Q: What does PBE+D3(BJ) give for ordered Sr0.5Ca0.5Mg2 (P63mc, no. 186) (remark: doubtful: it includes the strain energy of another functional's geometry)?
A: The mixing energy relative to CaMg2 and SrMg2 in the P63/mmc structure is 2.547 meV atom⁻¹.

Task: estimate the DFT-PBE result for ordered Sr0.25Ca0.75Mg2 (P3m1, no. 156).
Answer: mixing energy relative to CaMg2 and SrMg2 in the P63/mmc structure 2.465 meV atom⁻¹